formula; system; method; remark; size of the quadrupole coupling C_Q of ⁶⁷Zn (mean over 10 sites where that is Zn) [MHz]; size of the quadrupole coupling C_Q of ⁶⁷Zn (lowest of 10 sites where that is Zn) [MHz]; size of the quadrupole coupling C_Q of ⁶⁷Zn (highest of 10 sites where that is Zn) [MHz]; scatter (1σ) of the size of the quadrupole coupling C_Q of ⁶⁷Zn (over 10 sites where that is Zn) [MHz]
amorphous InGaZnO4 of low density (5.53 g/cm³); "metal with a share of the trapped electrons at an O vacancy holding one H (charge -1; with two electrons trapped on metals)"; HSE06 on r2SCAN geometries; "such values missed their lab check; a learned potential made the glass; some sites may ionize in a larger cell; some sites aren't minima in HSE06; some sites include a lasting rearrangement of the glass; most sites are probably less stable than at charge +1"; 34.2; 18.3; 51.2; 10.2
amorphous 1:3:2 indium-gallium-zinc oxide; nearest metal to an H on metal at interstitial H (charge -1); HSE06 on r2SCAN geometries; "such values missed their lab check; a learned potential made the glass; some sites aren't minima in HSE06; some sites include a lasting rearrangement of the glass; most sites probably have a lower form"; 23.3; 6.6; 36.2; 8.4